[Au(CH<sub>3</sub>N<sub>5</sub>)<sub>2</sub>(OH)<sub>2</sub>]⁺(aq), square planar, singlet, ligand bound by 2 ring N, protonated at ring N ×2; ligand, in any protonation state: 5-aminotetrazolate | B3LYP-D4/C-PCM with no outer waters | Au–N_ring bond distance: 2.041 angstrom | Au–O(hydroxide) bond distance: 1.974 angstrom